ordered InP0.5Sb0.5(11-20) (space group P3m1), film 8.7 angstroms in thickness; r²SCAN (remark: doubtful: it includes the strain energy of another functional's geometry); γ_surf 0.38 J/m^2